DFT results

1. SnSe2 bilayer with antiparallel layers shifting laterally from AbC AcB to AbC BaC stacking order, bottom-up stacking notation, uppercase anions: LDA (remark: not checked against measurements) lattice parameter fixed to that of the isolated monolayer 3.771 Å, change in the electrostatic potential offset (upper vacuum plateau minus lower) -77.8 mV, reversible 2D polarisation P⊥ (half the absolute change in perpendicular dipole moment per unit area) 0.344 pC/m, E_barrier for interlayer sliding 31.92 meV per unit cell, interlayer sliding barrier per unit area 2.592 meV/Å², interlayer shear strength 601 MPa
2. cubic Y2O3 (space group Ia-3), interstitial Ag: DD-RSH-CAM (remark: the guest may have taken a host atom's site) nearest-neighbour Ag–O distance, charge state -1 2.24 Å
3. layered hexagonal (held flat) GaN with B on 8.33% of the cation sites, clamped to the wurtzite phase's (0001) plane at +1% biaxial strain, one quasi-random Ga44B4N48 cell: PBEsol (remark: not checked against measurements) unit-cell edge length a 3.161 Å, c-axis length 5.102 Å
4. surface reaction Si(CH3)2(OC(CF3)(CHC(CF3)(O)))(ads) → Si(CH3)(OC(CF3)(CHC(CF3)(O)))(ads) + CH3(ads) on Ru(0001): rev-vdW-DF2 (remark: this method missed its lab check) reaction barrier measured from the adsorbed reactant 0.27 eV
5. gas-phase reaction TeH(iPr) → TeH + iPr: PBE0-D3(BJ) (remark: spin-orbit coupling is treated only roughly) bond dissociation energy at 298 K (as an enthalpy) 197.3 kJ/mol, entropy of reaction, ΔS_rxn (T = 298 K, P = 1 bar) 156 J/(mol K)
6. SiH3Br_ads → SiH2Br_ads + H_ads on silicon-terminated NbSi2(10-12): optB88-vdW//rev-vdW-DF2 (remark: not checked against measurements) reaction energy with each species adsorbed separately -0.47 eV
7. InGaZnO4 in a low-density amorphous state at 5.53 g/cm³, O atom (bonded to 2 In and 1 Ga; 3.19 Å from the defect) at an O vacancy holding one H (charge +1; as H on metal; the missing O was bonded to 2 In, 1 Ga and 1 Zn; nearest metals Ga at 1.8 Å, In at 2.2 Å, In at 2.6 Å, Zn at 3.6 Å and Zn at 3.7 Å): r2SCAN (remark: such values missed their lab check; a learned potential made the glass; includes a lasting rearrangement of the glass) C_Q(¹⁷O) 3.45 MHz, electric field gradient asymmetry parameter 0.23
8. organosilica glass (SiCOH) with Si:CH3 = 3:2 (model composition Si27C18O45H54), one NO molecule, transition state with closest guest–host pair O···H at 2.32 Å, in one cell's bottleneck centred 1.87 Å from the nearest atom of the glass without the guest: r2SCAN+rVV10 (remark: the glass is a bond-switching model; the search can miss sites where the gas takes an electron or reacts) atoms-in-molecules (AIM) net molecular charge -0.04 e, integrated spin density on the molecule divided by the free-molecule value 0.97, length of the intramolecular bond (r_intra) 1.166 Å, maximum atomic displacement of the glass 0.53 Å, deformation energy of the glass 0.24 eV
9. L12 scandium trialuminide, point defect Zn_Al: RPBE (remark: not checked against measurements) lowest principal value of the force dipole tensor (positive when it dilates the crystal) -0.6 eV, median of the three elastic dipole tensor eigenvalues (positive when the crystal tends to expand) -0.2 eV, highest principal component of the elastic dipole tensor, P_max (positive for expansion of the host) -0.2 eV
10. the intermediate in the aqueous oxidation of the Si-As bond of SiH2(OH)-AsH2 (a cluster model of arsenic-doped silicon) by H2O2, 3 further explicit waters, etchant at 1 mol/L, multistep oxidation; at this point: adduct: ωB97M-V/SMD//B3LYP-D4 Wiberg bond order (WBO) of the silicon–arsenic bond to the leaving group 0.76, IAO partial charge of the central Si 1.05 e, IAO charge on the leaving As -0.28 e
11. Al(N(CH3)2)(acac) adsorbed on Al-terminated θ-CuAl2(001), acac: acetylacetonate: optB88-vdW//rev-vdW-DF2 (remark: the same calculation in rev-vdW-DF2 missed its lab check) formation energy (reference states: Al(s), CH4(g), H2O(g), NH3(g), H2(g)) 2.62 eV
12. proton bonded to O at the 180° domain wall on (100) in polar orthorhombic (Pca2₁) Hf0.5Zr0.5O2, with the tetragonal pattern reversed and the polar layers in register, cations ordered in planes that alternate along c, charge +1, defect at (0.25, 0.75, 0.25) of the non-polar parent's cell, 3-fold O site, one defect per 51 Å² of wall: LDA on r2SCAN+rVV10 geometries (remark: not checked against measurements; uncorrected for its images' field, which can attract the wall) defect–domain-wall binding energy (positive = attractive) 0.347 eV, magnitude of the energy change of the defect from one domain to the other 0.003 eV
13. surface reaction SiI4_ads → SiI3_ads + I_ads on CoSi(100), Co/Si termination: r2SCAN+rVV10//rev-vdW-DF2 (remark: the same calculation in rev-vdW-DF2 missed its lab check; an adsorbate has partly split; the slab's lower magnetic state isn't used; further bonds break past the saddle) reaction barrier measured from the adsorbed reactant 0.03 eV
14. Cu2O(100) with 5.6 bridging OH per nm² (a model of copper's native oxide), reaction Ru(tmm)(CO)3 → Ru(tmm)(CO)2* + CO (Ru(tmm)(CO)3 = tricarbonyl(trimethylenemethane)ruthenium), 1.43 nm² cell: optB88-vdW//r2SCAN+rVV10 (remark: not checked against measurements) E(adsorbed products) − E(separated reactants) 0.15 eV, ΔE, separated reactants → separated products 0.50 eV, energy of desorption of the volatile product 0.36 eV
15. bare Ir(111), Cl atom (bonded to Mo) of intact adsorbed MoCl5, coverage 0.98 per nm²: r2SCAN+rVV10 (remark: may be in another magnetic state) r(Cl-Mo) 2.32 Å, height above the topmost non-hydrogen atom of the adsorbate-free surface 4.5 Å
16. gaseous InMe(NEt2), name: (diethylamido)(methyl)indium: B2GP-PLYP-D3(BJ)//ωB97X-D3(BJ) (remark: not checked against measurements) IE_v 6.96 eV, adiabatic IP 5.65 eV, EA (vertical) 1.07 eV, adiabatic electron affinity Eea 1.59 eV, vertical photodetachment energy of the anion 1.86 eV
17. ZrO2:Lu (Pca2₁, 6.25% cation-site substitution, 1.56% of O sites vacant for charge balance), cell and ions relaxed to zero stress, single Zr30Lu2O63 SQS cell, single-domain state, 1 along the long axis, 3 along P measured from the fluorite phase: PBEsol (remark: not checked against measurements) elastic constant C44 76 GPa, elastic constant C55 75 GPa, elastic constant C66 108 GPa
18. the reaction Ni(CH2CHCH2)* → Ni(CH2CHCH)* + H* on Al/Ni-terminated NiAl(110) precovered with 12.8 Al per nm², 0.94 nm² cell: rev-vdW-DF2 (remark: this method puts whole depositions too far uphill) reaction energy with each species adsorbed separately 0.71 eV
19. the gas-phase oxidative addition Pt(CH3)2 + SiH2Cl2 → Pt(SiH2Cl)(CH3)2Cl: ωB97M-V//ωB97X-D3(BJ) (remark: this method missed its lab check on transition metals' reaction enthalpies) ΔHr(T = 298 K) -81.1 kJ/mol, Gibbs free energy of reaction at 100 °C and 1 bar -21.1 kJ/mol, Gibbs free energy of reaction at 200 °C and 1 bar -3.9 kJ/mol, Gibbs free energy of reaction at 300 °C and 1 bar 13.1 kJ/mol, Gibbs free energy of reaction at 400 °C and 1 bar 30.2 kJ/mol
20. hydroxylated bixbyite In2O3(111), with 3.4 bridging OH per nm², after replacing 1.1 OH per nm² by F, 1.78 nm² surface cell: RPBE//r2SCAN+rVV10 vacuum potential energy step change from the unmodified surface, relative to the deep-slab potential 0.49 eV
21. (110) NiF2 surface, reaction Ni* + 2 F* + Sn(acac)2(g) → Ni vacancy + NiF(acac)(g) + SnF(acac)(g) at a top Ni atom (originally bonded to 5 F), 1.20 nm² surface cell: rev-vdW-DF2//r2SCAN+rVV10 (remark: r2SCAN+rVV10 missed its lab check on which materials etch) energy of the overall reaction per atom removed 3.15 eV
22. amorphous Al2O3 with 7.2 OH per nm², reaction EtOH → OEt* + H* (by O-H scission; EtOH = ethanol), 1.11 nm² cell, gas at 10 Pa: transition-state theory on rev-vdW-DF2//r2SCAN+rVV10 (remark: this method missed its lab check on sticking probabilities; one patch of a glass that a learned potential made; the product can fall back, so it assumes a further step that takes 1 s; the product is barely a minimum; the slab has a lower form; with estimated vibrations) log₁₀ of the net reaction rate per surface site (s⁻¹) at 150 °C, side reactions ignored -7.4, log₁₀ of the net reaction rate per surface site (s⁻¹) at 250 °C, side reactions ignored -8.5, log₁₀ of the net reaction rate per surface site (s⁻¹) at 350 °C, side reactions ignored -9.3, log₁₀ of the net reaction rate per surface site (s⁻¹) at 450 °C, side reactions ignored -9.9
23. NiSi (space group Pnma), randomly placed Ni vacancies, 6.2 per 100 lattice sites, or 12% of the Ni sites, atoms at rest, averaged over directions: r2SCAN + Kubo-Greenwood on PBEsol geometries (remark: not checked against measurements; a cell changed shape, which a film might not allow) residual resistivity ρ0 59.7 uOhm cm, residual resistivity per unit defect concentration 9.6 μΩ cm per % of sites
24. electron-induced heterolytic cleavage SnF2Br2 → SnFBr2⁺ + F⁻ in the gas phase: B2GP-PLYP-D3(BJ)//ωB97X-D3(BJ) (remark: not checked against measurements) 0 K thermochemical threshold energy 9.82 eV
25. β-silicon carbide, point defect Se_C, q = +2, defect density 1×10²⁰ cm⁻³, without phonon-carrier scattering: HSE06 (partly with r2SCAN force constants) + T-matrix and Boltzmann transport (remark: the same calculation in r2SCAN missed its lab check on dopants that give free carriers; may not be converged in the phonon mesh) LTC at room temperature with the defect modelled solely by its mass difference ΔM 236 W/m-K
26. gas-phase protolysis Ir(acac)(CO)2 + HI → IrI(CO)2 + Hacac, Hacac: acetylacetone (enol), acac: acetylacetonate: ωB97M-V//ωB97X-D3(BJ) ratio of the Eckart tunneling-corrected to the uncorrected rate constant for the highest TS at 100 °C 1, ratio of the Eckart tunneling-corrected to the uncorrected rate constant for the highest TS at 200 °C 1, ratio of the Eckart tunneling-corrected to the uncorrected rate constant for the highest TS at 300 °C 1, ratio of the Eckart tunneling-corrected to the uncorrected rate constant for the highest TS at 400 °C 1
27. gas-phase dissociative electron attachment e⁻ + TeH(vinyl) → Te(vinyl)⁻ + H: CCSD(T)//ωB97X-D3(BJ) (remark: not checked against measurements) 0 K thermochemical threshold energy 0.71 eV
28. HfO2/SiO2 on Si(001) (model 2), O atom (bonded to 2 Si at 1.62 to 1.67 Å with an angle of 144°; 3.0 Å from the defect's centre; 1.0 Å into the amorphous SiO2 from the Si/SiO2 interface at the channel's upper face) at a Si dangling bond (backed by three Si) (charge 0; spin moment 1 μB; 0.8 Å into the Si from the Si/SiO2 interface at the channel's upper face) in a stack: HSE06 (remark: one small model of the interface) IAO partial charge on O in the ground state -0.89 e
29. amorphous indium gallium zinc oxide with an atomic ratio of In:Ga:Zn = 1:3:2, O atom (bonded to 1 Ga and 2 Zn; 2.52 Å from the defect) at interstitial H (charge -1; as H on metal; nearest metals Zn at 1.6 Å, Ga at 1.8 Å, Zn at 2.8 Å, Zn at 2.9 Å and Ga at 2.9 Å): r2SCAN (remark: such values missed their lab check; a learned potential made the glass; usually not the lowest form at this charge) C_Q(¹⁷O) 4.35 MHz, electric field gradient asymmetry parameter 0.52
30. niobium nitride (space group P-6m2, #187), Co diffusing interstitially: r2SCAN (remark: not checked against measurements) migration barrier in all three dimensions 3.68 eV, formation energy of the highest transition state for Co migration, referenced to bulk Co 9.71 eV
31. perovskite-phase SrTiO3 with Ca occupying 4 of the Sr sites in 8 formula units, one quasi-random cell, (001) film clamped to the lattice of SrRuO3, space group Pm: r2SCAN+rVV10 (remark: not checked against measurements; for one orientation of the dopants) mean biaxial stress (negative if compressive) 1.9 GPa, biaxial misfit strain (+ tensile, − compressive) 1.09 %
32. reaction of OH⁻ with GeH(GeH3)2-H (a germanium cluster model) in water that breaks the Ge–H bond, microsolvated by 6 extra waters, 1 mol/L etchant, direct reaction without forming an adduct, not the most favorable path found: ωB97M-V/C-PCM//B3LYP-D4 (remark: this method missed its lab check; ωB97M-V's barriers for Ge and SiGe are far above those from measured etch rates) ΔG‡(25 °C, largest rise from reactants or any earlier minimum) 133.3 kJ/mol